| Compound | Space group | System | Functional | Ionization potential (IP) [eV] |
|---|---|---|---|---|
| GaAlP2 | Pmc21, orthorhombic | (010) surface plane, slab thickness = 13.3 Å | PW91 | 5.48 |